First-principles data

W4S5Se3 in Cm, #8, ordered Cm structure with 40% unlike-atom pairs / DFT-PBE (remark: doubtful: it includes the strain energy of another functional's geometry) / E − E(Cm order, 35% unlike pairs) -3.494 meV/atom